Zr6MnRu3Ga2O2 (R-3m) (double counting: fixed, bands: r2scan, kelvin: 600) was studied in r2SCAN+DMFT at 600 K with a fixed double counting, where its magnetic-ion character at the poorer band edge in DMFT, set to 0 if gapless or if a wide band determines the gap equals 0.00 %.

Within PET-MAD, harmonic, on a structure that the potential relaxed and DFT didn't, TaHfPd2Se6 (#12) is found to have a frequency of the softest zone-centre optic mode with a machine-learning interatomic potential (negative when imaginary) of -4 cm-1, a highest zone-centre mode wavenumber from an ML force field neglecting LO/TO splitting of 263 cm-1, a lowest phonon frequency at cell-doubling wavevectors from a machine-learning potential (negative if imaginary) of -3 cm-1 and a highest phonon wavenumber calculated with a machine-learning force field of 263 cm-1.